Computed values

strontium perrhenate (P-3m1, trigonal) was studied in r2SCAN+rVV10, where its electron density-of-states effective mass equals 3.0 m_e, its effective density of states at the conduction band edge at 300 K equals 1.3e+20 cm⁻³, its energy distance from the lowest conduction band to the next equals 0.00 eV, its m_h* equals 6.7 m_e, its hole DOS mass m_dh equals 18 m_e and its valence-band effective DOS at 300 K equals 1.9e+21 cm⁻³. Within r2SCAN, NpTh2Na3N6 (C2/m, monoclinic) is found to have an electron density-of-states effective mass of 19 m_e, an effective density of states at the conduction band edge at 300 K of 2.1e+21 cm⁻³, an energy distance from the lowest conduction band to the next of 0.36 eV, a m_h* of 1.4 m_e, a hole DOS mass m_dh of 2.8 m_e and a valence-band effective DOS at 300 K of 1.1e+20 cm⁻³.